Calculated properties

Rb3K3OTe2 (Fmm2); MS0; ΔH_mix relative to Rb6OTe2 (Fm-3m) and K6OTe2 (Fm-3m): 4.017 meV per atom